Computed values

A gain peak (mostly the Si-H stretch of SiH bonded to three Si) in the infrared difference spectrum (after less before, reacting groups only, field normal to the surface, 20 cm-1 line width) of the step SiH4(g) → SiH3* + H* (at the two atoms of one dimer (bare Si and bare Si)) on bare silicon (001) surface with a 2×1 reconstruction (cell area 2.4 nm²) was studied in r2SCAN+rVV10 (remark: not checked against measurements; this method's intensities are noisy on Si and Ge, and weak ones by twofold or more; the product may have lower forms), where its infrared intensity gained (per cell, as that of one line of the same height) equals 9.3 km/mol.

A gain peak (mostly the antisymmetric Si-O stretch of O bonded to two Si) in the infrared difference spectrum (after less before, reacting groups only, field normal to the surface, 20 cm-1 line width) of the step O-H* + Si(nPr)(OMe)3 → O-Si(nPr)(OMe)2* + MeOH on (101)-oriented alpha-cristobalite SiO2 with 4.9 Q3 Si-OH surface sites per nm² (cell area 1.6 nm²) was studied in r2SCAN+rVV10 (remark: not checked against measurements; the product may have lower forms), where its infrared intensity gained (per cell, as that of one line of the same height) equals 220 km/mol.